Computed values

Calculations on a Be-on-B substitution next to a C-on-N substitution in c-boron nitride (charge -1, spin 1/2, about C3v symmetry, nucleus: B with 4 N at 1.56 to 1.57 Å, 2.85 Å from the atom with the most spin, mean of 3 alike) with HSE (remark: in a test radical the isotropic part was over 25% off the all-electron value) yield a principal ¹¹B hyperfine coupling constant of smallest magnitude of 0.01 MHz, a ¹¹B principal hyperfine component A2 (intermediate in magnitude) of -2.19 MHz, a boron-11 HFC principal value (largest in magnitude) of -2.76 MHz and a core spin-polarisation contribution to the ¹¹B Fermi contact term of 0.22 MHz.